First-principles data

Formula; Case; Theory; Remark; on-site magnetic moment of Pt [μ_B]; Shortest Pt–X distance (X = any atom) [angstrom]
Pt substituted at the Zr position in non-crystalline Cu50Zr50; site average; r²SCAN; a learned potential made the glass; 0; 2.68